DFT results

SevenNet-0 (machine-learned potential) run on Pd-Ni-Zn-Cd compound PdNi₂ZnCd₂ in I4mm, No. 107 finished: G_VRH = 22.15 GPa, Hill Young's modulus E_H = 62.72 GPa, highest Γ-point phonon frequency of the simulation cell = 210.2 cm⁻¹, ΔE_mix vs. P4/mmm PdNi₂Zn₃ and P4/mmm PdNi₂Cd₃ = 15.81 meV per atom, VRH Poisson's ratio = 0.415, v_L (polycrystal) = 4.019 km/s
PET-OMat-S (machine-learned potential) run on ordered Zr₀.₅Hf₀.₅Ga₃ in P4/mmm, No. 123 finished: G_VRH = 35.20 GPa, Hill Young's modulus E_H = 93.57 GPa, C11 = 139.6 GPa, C12 = 66.85 GPa, C13 = 67.87 GPa, C33 = 136.3 GPa
SevenNet-0 (machine-learned potential) run on cerium gold zinc silicide Ce₂AuZnSi₂ in P6̄m2, No. 187 finished: G_VRH = 26.08 GPa, Hill Young's modulus E_H = 70.65 GPa, C11 = 130.8 GPa, C12 = 78.64 GPa, C13 = 62.30 GPa, C33 = 87.28 GPa
PET-OMAD-S (machine-learned potential) run on Zn₅CdSe₂Te₄ in P3m1, No. 156 finished: G_VRH = 21.53 GPa, Hill Young's modulus E_H = 56.54 GPa, C11 = 79.88 GPa, C12 = 38.20 GPa, C13 = 30.47 GPa, C33 = 96.21 GPa
PET-OMAD-S (machine-learned potential) run on Mo-Pt-Ni compound Mo₂PtNi in Pmmm, No. 47 finished: G_VRH = 105.2 GPa, Hill Young's modulus E_H = 278.5 GPa, VRH Poisson's ratio = 0.324, v_L (polycrystal) = 5.505 km/s, shear sound speed (polycrystalline) = 2.809 km/s, Θ_D (elastic) = 389.9 K
PET-OMat-S (machine-learned potential) run on Mo2Al in Cmcm finished: G_VRH = 64.14 GPa, Hill Young's modulus E_H = 172.5 GPa, VRH Poisson's ratio = 0.344, v_L (polycrystal) = 5.894 km/s, shear sound speed (polycrystalline) = 2.872 km/s, Θ_D (elastic) = 384.6 K
PET-OMat-S (machine-learned potential) run on ordered AlP₀.₁₂₅As₀.₈₇₅ in R3m, No. 160 finished: G_VRH = 40.58 GPa, Hill Young's modulus E_H = 101.8 GPa, C11 = 130.2 GPa, C12 = 42.42 GPa, C13 = 33.78 GPa, C33 = 139.3 GPa
DFT-PBEsol run on AlGa₂P₂Sb in Cm, No. 8 finished: G_VRH = 42.06 GPa, Hill Young's modulus E_H = 105.7 GPa, VRH Poisson's ratio = 0.256, empirical-model Hv = 6.351 GPa, v_L (polycrystal) = 5.487 km/s
MACE-MPA-0 (machine-learned potential) run on scandium arsenide Sc₂As in P4/nmm, No. 129 finished: G_VRH = 51.03 GPa, Hill Young's modulus E_H = 127.5 GPa, C11 = 134.0 GPa, C12 = 64.93 GPa, C13 = 45.44 GPa, C33 = 185.8 GPa
rVV10 run on HgTeSeS in C2/m, No. 12 finished: G_VRH = 15.82 GPa, Hill Young's modulus E_H = 40.93 GPa, highest Γ-point phonon frequency of the simulation cell = 298.0 cm⁻¹, VRH Poisson's ratio = 0.294
PET-OMAD-S (machine-learned potential) run on rubidium barium mercury arsenide RbBaHgAs in F4̄3m, No. 216 finished: G_VRH = 15.78 GPa, Hill Young's modulus E_H = 39.61 GPa, C11 = 44.88 GPa, C12 = 17.99 GPa, C44 = 17.56 GPa, VRH Poisson's ratio = 0.255
PET-OMAD-S (machine-learned potential) run on La-Sc-Cu compound LaScCu₂ in Fm3̄m, No. 225 finished: G_VRH = 10.04 GPa, Hill Young's modulus E_H = 28.77 GPa, C11 = 88.01 GPa, C12 = 63.32 GPa, C44 = 8.74 GPa, VRH Poisson's ratio = 0.433
MACE-MPA-0 (machine-learned potential) run on ZrRu4Si3 in P4/mmm finished: G_VRH = 110.6 GPa, Hill Young's modulus E_H = 292.2 GPa, C11 = 406.7 GPa, C12 = 221.0 GPa, C13 = 190.4 GPa, C33 = 426.5 GPa
Stillinger-Weber (force field) run on Hg4ZnSTe4 in Cm finished: G_VRH = 15.65 GPa, Hill Young's modulus E_H = 42.36 GPa, highest Γ-point phonon frequency of the simulation cell = 388.7 cm⁻¹, VRH Poisson's ratio = 0.353, v_L (polycrystal) = 3.002 km/s, shear sound speed (polycrystalline) = 1.429 km/s
DFT-PBEsol run on chromium diarsenide (CrAs₂) in Pnnm, No. 58 (remark: not the ground state) finished: G_VRH = 60.71 GPa, Hill Young's modulus E_H = 155.5 GPa, maximum spin magnetic moment on a single atom = 1.895 μB, VRH Poisson's ratio = 0.281, v_L (polycrystal) = 5.455 km/s, shear sound speed (polycrystalline) = 3.013 km/s
rVV10 run on ThCaIBr₅ in P1, No. 1 finished: G_VRH = 8.69 GPa, Hill Young's modulus E_H = 22.43 GPa, highest Γ-point phonon frequency of the simulation cell = 210.8 cm⁻¹, ΔE_mix vs. C2/m CaThI₆ and C2/m CaThBr₆ = 1.482 meV per atom, VRH Poisson's ratio = 0.290
PET-OMAD-S (machine-learned potential) run on CsAlTe2 in C2/c finished: G_VRH = 4.71 GPa, Hill Young's modulus E_H = 12.35 GPa, VRH Poisson's ratio = 0.312, v_L (polycrystal) = 1.986 km/s, shear sound speed (polycrystalline) = 1.038 km/s, Θ_D (elastic) = 101.5 K
DFT-PBEsol run on Rb2NaAuO in P4/mmm finished: G_VRH = 12.69 GPa, Hill Young's modulus E_H = 31.84 GPa, C11 = 43.99 GPa, C12 = 6.34 GPa, C13 = 10.43 GPa
MACE-MPA-0 (machine-learned potential) run on silver thallium telluride AgTlTe in P4/nmm, No. 129 finished: G_VRH = 4.48 GPa, Hill Young's modulus E_H = 12.68 GPa, energy difference ΔE with respect to the Pnma phase = -1.83 meV per atom, VRH Poisson's ratio = 0.414, v_L (polycrystal) = 1.946 km/s, shear sound speed (polycrystalline) = 0.745 km/s
PET-OMAD-S+D3(BJ) (machine-learned potential) run on gold iridium sulfide AuIrS₂ in R3̄m, No. 166 finished: G_VRH = 50.15 GPa, Hill Young's modulus E_H = 132.5 GPa, C11 = 163.2 GPa, C12 = 60.98 GPa, C13 = 105.4 GPa, C33 = 347.4 GPa
MACE-MPA-0 (machine-learned potential) run on Sc2Ni8AlIn in Immm finished: G_VRH = 58.55 GPa, Hill Young's modulus E_H = 152.8 GPa, highest Γ-point phonon frequency of the simulation cell = 417.9 cm⁻¹, ΔE_mix vs. Cmmm ScNi₄Al and Cmmm ScNi₄In = -2.141 meV per atom, VRH Poisson's ratio = 0.305, v_L (polycrystal) = 5.488 km/s
DFT-PBEsol run on Al3BN2P2 in P-4m2 finished: G_VRH = 88.84 GPa, Hill Young's modulus E_H = 222.8 GPa, C11 = 284.9 GPa, C12 = 51.67 GPa, C13 = 119.3 GPa
DFT-PBEsol run on ScC₃O₆H₃ in R3m, No. 160 finished: G_VRH = 36.32 GPa, Hill Young's modulus E_H = 96.10 GPa, C11 = 162.5 GPa, C12 = 93.43 GPa, C13 = 49.33 GPa
SevenNet-0+D3(BJ) (machine-learned potential) run on BaTaNO2 in P4mm finished: G_VRH = 92.61 GPa, Hill Young's modulus E_H = 230.9 GPa, C11 = 340.6 GPa, C12 = 108.5 GPa, C13 = 95.72 GPa, C33 = 169.2 GPa
DFT-r2SCAN run on ordered Hf₀.₅Zr₀.₅O₂ in P2₁/m, No. 11 finished: G_VRH = 80.38 GPa, Hill Young's modulus E_H = 208.7 GPa, VRH Poisson's ratio = 0.298, v_L (polycrystal) = 5.935 km/s, shear sound speed (polycrystalline) = 3.182 km/s
PET-OMat-S (machine-learned potential) run on Zr-Zn-Ga compound ZrZnGa₂ in P4/mmm, No. 123 finished: G_VRH = 55.02 GPa, Hill Young's modulus E_H = 139.0 GPa, C11 = 166.5 GPa, C12 = 62.59 GPa, C13 = 57.83 GPa, C33 = 190.9 GPa
PET-MAD-S 1.6 (machine-learned potential) run on AuSn2Bi3 in Cc finished: G_VRH = 10.26 GPa, Hill Young's modulus E_H = 28.19 GPa, highest Γ-point phonon frequency of the simulation cell = 153.2 cm⁻¹, VRH Poisson's ratio = 0.373, v_L (polycrystal) = 2.554 km/s, shear sound speed (polycrystalline) = 1.149 km/s
MACE-MPA-0 (machine-learned potential) run on InAl2AsSb2 in P3m1 finished: G_VRH = 21.90 GPa, Hill Young's modulus E_H = 57.17 GPa, C11 = 81.14 GPa, C12 = 33.82 GPa, C13 = 29.40 GPa, C33 = 92.93 GPa
MACE-MPA-0 (machine-learned potential) run on Ta-Nb-Au compound TaNb₂Au₃ in P4/mmm, No. 123 finished: G_VRH = 69.82 GPa, Hill Young's modulus E_H = 188.2 GPa, C11 = 295.1 GPa, C12 = 147.7 GPa, C13 = 172.3 GPa, C33 = 283.8 GPa
PET-OMAD-S (machine-learned potential) run on zircon-type scandium vanadate finished: G_VRH = 43.62 GPa, Hill Young's modulus E_H = 119.5 GPa, C11 = 256.7 GPa, C12 = 77.52 GPa, C13 = 103.0 GPa, C33 = 300.4 GPa
PET-MAD-S 1.6+D3(BJ) (machine-learned potential) run on Li-Nb-Ir-Tl compound LiNbIrTl in F4̄3m, No. 216 finished: G_VRH = 42.45 GPa, Hill Young's modulus E_H = 117.6 GPa, C11 = 198.0 GPa, C12 = 156.5 GPa, C44 = 68.23 GPa, VRH Poisson's ratio = 0.385
PET-OMAD-S (machine-learned potential) run on AlInZnSeS₃ in P1, No. 1 finished: G_VRH = 23.03 GPa, Hill Young's modulus E_H = 58.04 GPa, highest Γ-point phonon frequency of the simulation cell = 433.2 cm⁻¹, ΔE_mix vs. I4̄ ZnInAlS₄ and I4̄ ZnInAlSe₄ = 2.604 meV per atom, VRH Poisson's ratio = 0.260, v_L (polycrystal) = 4.232 km/s